First-principles data

According to r2SCAN, an O atom (bonded to 1 In and 2 Ga; 3.58 Å from the defect) at interstitial H (charge -1; as a hydroxyl; nearest metals In at 2.5 Å, In at 2.7 Å, Zn at 2.7 Å, In at 2.7 Å and In at 2.9 Å) in low-density non-crystalline InGaZnO4 (mass density 5.53 g/cm³) (remark: not checked against measurements; a learned potential made the glass; metals trap two of the electrons, and in HSE06 such forms are almost never as stable as charge +1; includes a lasting rearrangement of the glass; without the cell's charged background, about 0.2 eV higher per unit of positive charge; with the core hole its sign may differ) has an initial-state O 1s core-level binding energy shift relative to the O average in the defect-free film of -0.14 eV and an O 1s binding energy shift without final-state effects, relative to the same atom in the absence of the defect of -0.31 eV.